Calculated properties

PBEsol, at the ground state's structure gives SrCaSiO4 (P2_1/c) a predicted Ce³⁺ 5d level position below the host CBM of 0.47 eV.